Calculated properties

Formula  Space group  Method  Work function φ [eV]
SnGa3Zr2(001) surface  Pmma  r²SCAN  3.98